[DFT-HSE06] HfO2 (Pca21, No. 29), N_{O}-N_{O} complex, charge -1, spin 1/2, on the O site with 3 Hf at a mean 2.10 Å and the O site with 4 Hf at a mean 2.18 Å, about C1 symmetry, nucleus: Hf with 2 N at 2.10 to 2.15 Å and 5 O at 2.12 to 2.21 Å, 2.1 Å from the atom with the most spin (remark: this charge is never the stable one; the electron may be partly the host's own; the isotropic part lacks core polarization): ¹⁷⁷Hf Fermi contact hyperfine interaction = -29.6 MHz, axial part (A∥ − A_iso)/2 of the ¹⁷⁷Hf hyperfine tensor = -0.38 MHz